At the r²SCAN level, CuAg3Zn2Si2Te8 [C2] (remark: doubtful: it includes the strain energy of another functional's geometry) shows a mixing enthalpy with respect to I-42m Cu2ZnSiTe4 and I-42m Ag2ZnSiTe4 of 5.568 meV per atom.
According to B3PW91, CuAgZnSiTe4 [C2] (remark: doubtful: it includes the strain energy of another functional's geometry) has a mixing enthalpy with respect to I-42m Cu2ZnSiTe4 and I-42m Ag2ZnSiTe4 of 3.653 meV per atom.